Crystal	Space group	Case	Theory	Remark	Result
Nb6MoRu	#139	+2.4% shear, axes [110] and [001]	DFT (LDA)	-	density of states within about 0.2 eV of the Fermi energy 0.654 states/eV per atom
PbHgSSe	#10	-	DFT-HSE06	doubtful: it includes the strain energy of another functional's geometry	ΔH_f -0.27 eV/atom